{"compound": "bare Ru(0001)", "system": "reaction Ru(tmm)(CO)3 → Ru(tmm)(CO)2* + CO* (Ru(tmm)(CO)3 = tricarbonyl(trimethylenemethane)ruthenium) at a full inhibitor layer of diethyl disulfide (bound by Et2S2 → 2 C2H5S*; 2.5 per nm²), less one molecule per cell,, 1.57 nm² cell, gas at 10 Pa", "method": "transition-state theory on rev-vdW-DF2//r2SCAN+rVV10", "remark": "not checked against measurements; from a constrained structure, not a true saddle; the inhibitors move aside, over an unknown barrier; with estimated vibrations", "base-10 logarithm of the per-site net rate in s⁻¹ at 150 °C, assuming no competing reactions": 4.2, "base-10 logarithm of the per-site net rate in s⁻¹ at 250 °C, assuming no competing reactions": 4.2, "base-10 logarithm of the per-site net rate in s⁻¹ at 350 °C, assuming no competing reactions": 4.1}
{"compound": "native W oxide modelled as amorphous WO3 at an OH density of 4.1 nm⁻², after the reaction O-H* + MoO2Br2 → O-MoO2Br* + HBr", "system": "reaction MoO2Br* + H2 → MoHO2* + HBr, 1.46 nm² cell, gas at 10 Pa", "method": "transition-state theory on r2SCAN+rVV10", "remark": "not checked against measurements; one patch of a glass that a learned potential made", "base-10 logarithm of the per-site net rate in s⁻¹ at 150 °C, assuming no competing reactions": -9.9, "base-10 logarithm of the per-site net rate in s⁻¹ at 250 °C, assuming no competing reactions": -7.2, "base-10 logarithm of the per-site net rate in s⁻¹ at 350 °C, assuming no competing reactions": -5.4, "base-10 logarithm of the per-site net rate in s⁻¹ at 450 °C, assuming no competing reactions": -4.3}
{"compound": "monoclinic HfO2(-111) hydroxylated to 2.3 OH/nm² at terminal sites and 2.3 OH/nm² at bridging sites", "system": "reaction Ru(dmbd)(CO)3 → Ru(dmbd)(CO)2* + CO (Ru(dmbd)(CO)3 = tricarbonyl(2,3-dimethylbutadiene)ruthenium), 1.31 nm² cell, gas at 10 Pa", "method": "transition-state theory on r2SCAN+rVV10", "remark": "this method missed its lab check on sticking probabilities; with estimated vibrations", "base-10 logarithm of the per-site net rate in s⁻¹ at 150 °C, assuming no competing reactions": -7.1, "base-10 logarithm of the per-site net rate in s⁻¹ at 250 °C, assuming no competing reactions": -6.0, "base-10 logarithm of the per-site net rate in s⁻¹ at 350 °C, assuming no competing reactions": -5.3, "base-10 logarithm of the per-site net rate in s⁻¹ at 450 °C, assuming no competing reactions": -4.7}
{"compound": "a-SiO2 with an OH site density of 4.1 sites/nm²", "system": "reaction O-H* + CoCp(CO)2 → O-Co(CO)2* + CpH (CoCp(CO)2 = dicarbonyl(cyclopentadienyl)cobalt) at a full inhibitor layer of acetic acid (bound by AcOH + OH* → C2H3O2* + H2O; 3.4 per nm²), 1.45 nm² cell, gas at 10 Pa", "method": "transition-state theory on HSE06-D3(BJ)//r2SCAN+rVV10", "remark": "not checked against measurements; from a constrained structure, not a true saddle; one patch of a glass that a learned potential made; the slab has a lower form; with estimated vibrations", "base-10 logarithm of the per-site net rate in s⁻¹ at 150 °C, assuming no competing reactions": -30.0, "base-10 logarithm of the per-site net rate in s⁻¹ at 250 °C, assuming no competing reactions": -24.3, "base-10 logarithm of the per-site net rate in s⁻¹ at 350 °C, assuming no competing reactions": -20.5}
{"compound": "W(110) with a (2×1) array of threefold-coordinated O adatoms at a coverage of 0.5 ML", "system": "reaction Ru(EtCp)2 → C14H17Ru* + H* (by C-H scission, on the surface's metal atoms; Ru(EtCp)2 = bis(ethylcyclopentadienyl)ruthenium), 1.13 nm² cell, gas at 10 Pa", "method": "transition-state theory on rev-vdW-DF2//r2SCAN+rVV10", "remark": "this method missed its lab check on sticking probabilities; assumes that the H is carried off", "base-10 logarithm of the per-site net rate in s⁻¹ at 150 °C, assuming no competing reactions": 2.8, "base-10 logarithm of the per-site net rate in s⁻¹ at 250 °C, assuming no competing reactions": 2.1, "base-10 logarithm of the per-site net rate in s⁻¹ at 350 °C, assuming no competing reactions": 1.6, "base-10 logarithm of the per-site net rate in s⁻¹ at 450 °C, assuming no competing reactions": 1.3}
{"compound": "bare TiN(100) surface", "system": "reaction RuCpEt(CO)2 → Ru(C5H5)Et(CO)* + CO* (RuCpEt(CO)2 = dicarbonyl(cyclopentadienyl)(ethyl)ruthenium) at a full inhibitor layer of acetic acid (bound by AcOH → C2H3O2* + ½ H2; 5.6 per nm²), 1.78 nm² cell, gas at 10 Pa", "method": "transition-state theory on r2SCAN+rVV10", "remark": "not checked against measurements; a product has no bond to the surface, and might desorb; an unconfirmed saddle; its electronic state is in doubt; the product can fall back, so it assumes a further step that takes 1 s; with estimated vibrations", "base-10 logarithm of the per-site net rate in s⁻¹ at 150 °C, assuming no competing reactions": -37.3, "base-10 logarithm of the per-site net rate in s⁻¹ at 250 °C, assuming no competing reactions": -33.3, "base-10 logarithm of the per-site net rate in s⁻¹ at 350 °C, assuming no competing reactions": -30.6}
{"compound": "clean Mo(110) surface", "system": "reaction [C4H7O]* + MoF6 → F* + [C4H7O]MoF5* at a full inhibitor layer of butanal (bound by butanal → C4H7O* + ½ H2; 5.9 per nm²), less one molecule per cell,, 1.54 nm² cell, gas at 10 Pa", "method": "transition-state theory on optB88-vdW//r2SCAN+rVV10", "remark": "not checked against measurements; from a constrained structure, not a true saddle; the adsorbed precursor is ionized, so this holds only at about one per cell; the product can fall back, so it assumes a further step that takes 1 s; with estimated vibrations", "base-10 logarithm of the per-site net rate in s⁻¹ at 250 °C, assuming no competing reactions": -3.1, "base-10 logarithm of the per-site net rate in s⁻¹ at 400 °C, assuming no competing reactions": -3.0, "base-10 logarithm of the per-site net rate in s⁻¹ at 550 °C, assuming no competing reactions": -4.5}
{"compound": "OH-terminated wz-CoO(0001), 5.7 bridge-bonded OH per nm², a model for cobalt's native oxide", "system": "reaction HfCp2Me2 → Hf(C5H5)2Me* + Me* (HfCp2Me2 = bis(cyclopentadienyl)dimethylhafnium), 1.40 nm² cell, gas at 10 Pa", "method": "transition-state theory on r2SCAN+rVV10", "remark": "this method missed its lab check on sticking probabilities; a lower path may exist; the product can fall back, so it assumes a further step that takes 1 s", "base-10 logarithm of the per-site net rate in s⁻¹ at 150 °C, assuming no competing reactions": 0.7, "base-10 logarithm of the per-site net rate in s⁻¹ at 250 °C, assuming no competing reactions": -0.3, "base-10 logarithm of the per-site net rate in s⁻¹ at 350 °C, assuming no competing reactions": -2.3, "base-10 logarithm of the per-site net rate in s⁻¹ at 450 °C, assuming no competing reactions": -4.0}